Calculated properties

Compound	Space group	System	Theory	Remark	Result
GeSi3	P3m1	+2% biaxial strain in the (10-10) plane	DFT (LDA)	doubtful: the gap is so narrow that the bands may be crossed or inverted	theoretical band gap 0.03 eV
2H-Au	-	-	PET-MAD-S 1.6 (machine-learned potential)	without LO-TO splitting	highest-frequency Γ mode without LO–TO splitting 129 1/cm